| Compound | Space group | Method | Calculated difference between the direct and fundamental G0W0 band gaps without excitonic effects [eV] |
|---|---|---|---|
| yttrium orthoaluminate | Pnma | G0W0 from r2SCAN | 0.00 |
| MoLiNaO$_4$ | P4$_1$22 | G0W0 from r2SCAN | 0.00 |